First-principles data

Within HSE06, BaAs2O6 in C2/c (+1.5% uniaxial strain along [001]) is found to have a first-shell O bond distance (max.) of 1.883 Å and an average transverse strain of -0.509 %.

Within r2SCAN, CoIrO$_8$Sb$_2$ in P$\bar{1}$, no. 2 ((010) in-plane biaxial strain of -1.5%) is found to have a first-shell O bond distance (max.) of 2.091 Å and a perpendicular strain ε$_⊥$ along the (010) normal of 1.187 %.

Within r2SCAN, Bi$_3$NbO$_7$ in C222$_1$, no. 20 is found to have a first-shell O bond distance (max.) of 2.456 Å.

CdMgZn3O5 in P1 was studied in HSE06, where its first-shell O bond distance (max.) equals 2.196 Å.

WTeO6 in Cmmm (-1.6% biaxial strain in the (100) plane) was studied in r2SCAN, where its first-shell O bond distance (max.) equals 1.928 Å and its perpendicular strain ε$_⊥$ along the (100) normal equals 0.555 %.

Within HSE06, LiO$_6$RuY$_2$ in C2/m, no. 12 (under 5 GPa) is found to have a first-shell O bond distance (max.) of 2.191 Å and a (V − V$_0$)/V$_0$ of -4.456 %.

RhSeSO8 in No. 8 (under 2 GPa pressure) was studied in rev-vdW-DF2, where its first-shell O bond distance (max.) equals 1.985 Å and its (V − V$_0$)/V$_0$ equals -8.477 %.

Within r2SCAN, HfO$_5$W in C2/m, no. 12 (-0.5% strain applied along the [001] axis) is found to have a first-shell O bond distance (max.) of 2.248 Å and an average transverse strain of 0.192 %.

C$_{24}$H$_{12}$Cl$_4$N$_4$O$_2$S$_8$ in P$\bar{1}$, no. 2 (under 1 GPa) was studied in r²SCAN+D3(BJ), where its first-shell O bond distance (max.) equals 1.254 Å and its (V − V$_0$)/V$_0$ equals -5.464 %.

Within HSE06, Cd$_4$OS$_3$ in Pmn2$_1$, no. 31 (+1.5% strain applied along the [100] axis) is found to have a first-shell O bond distance (max.) of 2.231 Å and an average transverse strain of -0.561 %.

monoclinic InO$_4$Ta ((001) in-plane biaxial strain of +0.5%) was studied in HSE06, where its first-shell O bond distance (max.) equals 2.136 Å and its perpendicular strain ε$_⊥$ along the (001) normal equals -0.444 %.

Sn3GeO8 in Pmmm (-0.5% biaxial strain in the (010) plane) was studied in r2SCAN, where its first-shell O bond distance (max.) equals 2.107 Å and its perpendicular strain ε$_⊥$ along the (010) normal equals 0.209 %.

Within HSE06+D3, C2H8MgN2O4S2 in P21/c (at 8 GPa) is found to have a first-shell O bond distance (max.) of 0.989 Å and a (V − V$_0$)/V$_0$ of -25.68 %.

Within PBEsol, La$_2$NiO$_4$ in Cmce, no. 64 is found to have a first-shell O bond distance (max.) of 2.340 Å.

Within PBEsol, Mg$_3$O$_4$Zn in Pmmm, no. 47 ((100) in-plane biaxial strain of -1%) is found to have a first-shell O bond distance (max.) of 2.133 Å and a perpendicular strain ε$_⊥$ along the (100) normal of 0.554 %.

O$_{12}$Se$_3$W in C2, no. 5 (-2% strain applied along the [001] axis) was studied in HSE06, where its first-shell O bond distance (max.) equals 1.909 Å and its average transverse strain equals 0.480 %.

InO$_4$V-V ((001) in-plane biaxial strain of +2.4%) was studied in r2SCAN, where its first-shell O bond distance (max.) equals 2.357 Å and its perpendicular strain ε$_⊥$ along the (001) normal equals -1.990 %.

CrLiO$_2$ in C2/m, no. 12 ((001) in-plane biaxial strain of -0.75%) was studied in PBEsol, where its first-shell O bond distance (max.) equals 2.108 Å and its perpendicular strain ε$_⊥$ along the (001) normal equals 0.430 %.

MoO$_6$Sr$_3$ in C2/m, no. 12 (under 20 GPa) was studied in HSE06, where its first-shell O bond distance (max.) equals 1.883 Å and its (V − V$_0$)/V$_0$ equals -12.52 %.

Within r²SCAN+rVV10, MoOBr2 in C2/m (at 6 GPa) is found to have a first-shell O bond distance (max.) of 1.869 Å and a (V − V$_0$)/V$_0$ of -10.92 %.

Within r2SCAN, perovskite BiInO$_3$ in Pna2$_1$, no. 33 (-1.6% strain applied along the [010] axis) is found to have a first-shell O bond distance (max.) of 2.526 Å and an average transverse strain of 0.541 %.

La$_2$O$_7$Zr$_2$ in C2/m, no. 12 ((001) in-plane biaxial strain of -1.5%) was studied in HSE06, where its first-shell O bond distance (max.) equals 2.043 Å and its perpendicular strain ε$_⊥$ along the (001) normal equals 1.995 %.

InCuO in Cmme (at 2.5 GPa) was studied in PBEsol, where its first-shell O bond distance (max.) equals 1.827 Å and its (V − V$_0$)/V$_0$ equals -8.149 %.

Ge$_2$O$_8$SiSn in Pmmm, no. 47 was studied in r2SCAN, where its first-shell O bond distance (max.) equals 2.010 Å.

C$_{16}$H$_6$N$_4$O$_4$ in P2$_1$, no. 4 was studied in r²SCAN+D3(BJ), where its first-shell O bond distance (max.) equals 1.227 Å.

BiHfBa2O6 in No. 2 (-0.8% biaxial strain parallel to (010)) was studied in r2SCAN, where its first-shell O bond distance (max.) equals 2.230 Å and its perpendicular strain ε$_⊥$ along the (010) normal equals 0.720 %.

CaMgTi4O10 in Amm2 (-1% uniaxial strain along [001]) was studied in HSE06, where its first-shell O bond distance (max.) equals 2.130 Å.

FeC4O4 in Ibam (-1% uniaxial strain along [100]) was studied in r²SCAN+rVV10, where its first-shell O bond distance (max.) equals 1.152 Å and its average transverse strain equals 0.137 %.

C$_{20}$H$_{17}$ClN$_2$O$_4$ in P1, no. 1 was studied in rVV10, where its first-shell O bond distance (max.) equals 1.501 Å.

F$_{11}$O$_5$Sb$_7$ in C2, no. 5 (under 7.5 GPa) was studied in PBEsol, where its first-shell O bond distance (max.) equals 2.226 Å and its (V − V$_0$)/V$_0$ equals -12.83 %.

Within HSE06, Sr2FeCuO4 in C2/m (at 3 GPa) is found to have a first-shell O bond distance (max.) of 1.864 Å and a (V − V$_0$)/V$_0$ of -4.593 %.

Within r2SCAN, Mg$_4$O$_8$SnTi in P$\bar{1}$, no. 2 is found to have a first-shell O bond distance (max.) of 2.250 Å.